With ωB97M(2)//PBE0-D3(BJ), we obtain for the gas-phase reaction BiEt3 + NH3 → BiEt2(NH2) + C2H6 (remark: not checked against measurements) an enthalpy of reaction at 298 K of -9.2 kJ mol⁻¹.